DFT results

ordered Hf0.5Zr0.5N (P-6m2) by PET-OMat-S (machine-learned potential) => elastic stiffness constant C44 113.3 GPa, ν_VRH 0.253, polycrystalline longitudinal elastic wave velocity vl 6.404 km/s, transverse elastic wave velocity in the polycrystal 3.684 km/s, θD from elastic constants 533.0 K
Al4 Cu1 Ru1 (R-3m) by PET-OMat-S (machine-learned potential) => elastic stiffness constant C44 27.74 GPa
chalcopyrite cadmium germanium diarsenide (I-42d) by r2SCAN => elastic stiffness constant C44 42.33 GPa, ν_VRH 0.284, polycrystalline longitudinal elastic wave velocity vl 4.322 km/s, transverse elastic wave velocity in the polycrystal 2.374 km/s, θD from elastic constants 268.5 K; vs experiment: C44 = 43.2 GPa (single crystal), Poisson's ratio = 0.32, longitudinal speed of sound = 3.78 km/s, Debye temperature = 240.9 K (chalcopyrite, calorimetric, extrapolated to 0 K)
B4 Mg1 Ti1 (P6/mmm) by PET-MAD-S 1.6 (machine-learned potential) => elastic stiffness constant C44 104.7 GPa
Ni1 O2 Rb2 (I4/mmm) by PBE => elastic stiffness constant C44 8.94 GPa, highest spin moment of any atom 1.180 μB, ν_VRH 0.291, polycrystalline longitudinal elastic wave velocity vl 3.278 km/s, transverse elastic wave velocity in the polycrystal 1.781 km/s, θD from elastic constants 205.8 K
Zr3MoC4 (R-3m) by PET-OMat-S (machine-learned potential) => elastic stiffness constant C44 180.4 GPa, ν_VRH 0.222
As2 Ga1 In2 P1 (P3m1) by PBEsol (remark: doubtful) => elastic stiffness constant C44 28.47 GPa, ν_VRH 0.293, Vickers hardness HV from an empirical formula 4.537 GPa, polycrystalline longitudinal elastic wave velocity vl 4.433 km/s, transverse elastic wave velocity in the polycrystal 2.399 km/s, θD from elastic constants 271.0 K
ScIn3O6 (R32) by MACE-MPA-0 (machine-learned potential) => elastic stiffness constant C44 63.14 GPa, highest Γ-point phonon frequency of the simulation cell 604.4 cm^-1, ν_VRH 0.319, polycrystalline longitudinal elastic wave velocity vl 6.248 km/s, transverse elastic wave velocity in the polycrystal 3.222 km/s, θD from elastic constants 457.4 K
InGaNAs (P3m1) by PET-OMat-S (machine-learned potential) => elastic stiffness constant C44 26.56 GPa
Co3 Cu3 Ni4 (P3m1) by PET-OMat-S (machine-learned potential) => elastic stiffness constant C44 57.97 GPa, ν_VRH 0.312
BaNb2O6 (barium metaniobate) (P-31m) by MACE-MPA-0 (machine-learned potential) => elastic stiffness constant C44 29.86 GPa, highest Γ-point phonon frequency of the simulation cell 714.4 cm^-1, ν_VRH 0.315, polycrystalline longitudinal elastic wave velocity vl 5.218 km/s, transverse elastic wave velocity in the polycrystal 2.710 km/s, θD from elastic constants 355.8 K
Co4 Fe5 Ni1 (P4/mmm) by EAM (force field) => elastic stiffness constant C44 123.7 GPa
Ge3 La2 Pd4 Zn3 (P6/mmm) by PET-OMat-S (machine-learned potential) => elastic stiffness constant C44 29.02 GPa
ZnGeN2 (zinc germanium dinitride) (R3m) by PBEsol => elastic stiffness constant C44 70.17 GPa
As4 In8 N3 P1 (R3m) by PET-OMAD-S (machine-learned potential) => elastic stiffness constant C44 20.44 GPa, highest Γ-point phonon frequency of the simulation cell 454.7 cm^-1, E_mix (ref. In2PAs and In2NAs, both R3m) 14.87 meV atom⁻¹, ν_VRH 0.343, Vickers hardness HV from an empirical formula 3.686 GPa, polycrystalline longitudinal elastic wave velocity vl 4.153 km/s
ordered CdS0.5Se0.5 (P3m1) by Stillinger-Weber (force field) => elastic stiffness constant C44 33.44 GPa, ν_VRH 0.240, polycrystalline longitudinal elastic wave velocity vl 4.448 km/s, transverse elastic wave velocity in the polycrystal 2.602 km/s, θD from elastic constants 289.1 K
Al3 Cu4 (R-3m) by MACE-MPA-0 (machine-learned potential) => elastic stiffness constant C44 37.81 GPa
CdZn3S2Se2 (P3m1) by MACE-MPA-0+D3(BJ) (machine-learned potential) => elastic stiffness constant C44 16.96 GPa
HfPbSi4N8 (R3m) by GFN1-xTB (tight binding) => elastic stiffness constant C44 86.70 GPa, highest Γ-point phonon frequency of the simulation cell 795.5 cm^-1, E_mix (ref. HfSi2N4 and PbSi2N4, both R3m) 62.02 meV atom⁻¹
Hf1 Mo1 N2 (P-6m2) by PET-OMat-S (machine-learned potential) => elastic stiffness constant C44 118.8 GPa, ν_VRH 0.310, polycrystalline longitudinal elastic wave velocity vl 6.227 km/s, transverse elastic wave velocity in the polycrystal 3.270 km/s, θD from elastic constants 493.4 K
In4 S2 Se1 Te1 (P3m1) by PET-OMat-S+D3(BJ) (machine-learned potential) => elastic stiffness constant C44 11.37 GPa, highest Γ-point phonon frequency of the simulation cell 256.0 cm^-1, E_mix (ref. In2SeS and In2TeS, both P3m1) 4.416 meV atom⁻¹
Fe2Co2PdPtMn2 (R3m) by MACE-MPA-0 (machine-learned potential) => elastic stiffness constant C44 51.08 GPa, highest Γ-point phonon frequency of the simulation cell 217.8 cm^-1
As1 Ge1 P1 Zn1 (R3m) by PET-OMat-S (machine-learned potential) => elastic stiffness constant C44 29.90 GPa
Ga1 S1 Se1 Tl1 (P3m1) by PBE+D3(BJ) => elastic stiffness constant C44 11.26 GPa, ν_VRH 0.266